Computed values

PBEsol run on cobalt [Fm-3m, No. 225], freestanding 0.56-nm-diameter nanowire oriented along the [111] direction, 14 atoms per repeat finished: fraction of bulk bonds broken in the ideal cut (bond cutoff 2.94 Å) = 43 %, fraction of atoms with CN < CN_bulk in the ideal bulk-truncated structure = 100 %
r2SCAN run on niobium metal [Im-3m, No. 229], freestanding 0.99-nm-diameter nanowire oriented along the [111] direction, 12 atoms per repeat finished: fraction of bulk bonds broken in the ideal cut (bond cutoff 3.45 Å) = 29 %, fraction of atoms with CN < CN_bulk in the ideal bulk-truncated structure = 75 %
r2SCAN run on IrAl [Pm-3m, No. 221], freestanding 0.59-nm-diameter nanowire oriented along the [100] direction, 6 atoms per repeat, as Al3Ir3 finished: fraction of bulk bonds broken in the ideal cut (bond cutoff 3.11 Å) = 43 %, fraction of atoms with CN < CN_bulk in the ideal bulk-truncated structure = 100 %
PBEsol run on Pt [Fm-3m], free-standing 0.58 nm diameter [111] nanowire, 12 atoms per repeat finished: fraction of bulk bonds broken in the ideal cut (bond cutoff 3.32 Å) = 46 %, fraction of atoms with CN < CN_bulk in the ideal bulk-truncated structure = 100 %
r2SCAN run on tungsten disilicide [I4/mmm, No. 139], freestanding 0.48-nm-diameter nanowire oriented along the [110] direction, 6 atoms per repeat, as W2Si4 finished: fraction of bulk bonds broken in the ideal cut (bond cutoff 3.13 Å) = 53 %, fraction of atoms with CN < CN_bulk in the ideal bulk-truncated structure = 100 %
r2SCAN run on palladium silicide [P-62m, No. 189], freestanding 0.45-nm-diameter nanowire oriented along the [0001] direction, 4 atoms per repeat, as Pd2Si2 finished: fraction of bulk bonds broken in the ideal cut (bond cutoff 3.06 Å) = 61 %, fraction of atoms with CN < CN_bulk in the ideal bulk-truncated structure = 100 %
r2SCAN run on Ru [P63/mmc], free-standing 0.62 nm diameter [2-1-10] nanowire, 6 atoms per repeat finished: fraction of bulk bonds broken in the ideal cut (bond cutoff 3.17 Å) = 39 %, fraction of atoms with CN < CN_bulk in the ideal bulk-truncated structure = 100 %
r2SCAN run on TaN [P-6m2], free-standing 0.87 nm diameter [0001] nanowire, 16 atoms per repeat, as Ta8N8 finished: fraction of bulk bonds broken in the ideal cut (bond cutoff 2.67 Å) = 21 %, fraction of atoms with CN < CN_bulk in the ideal bulk-truncated structure = 62 %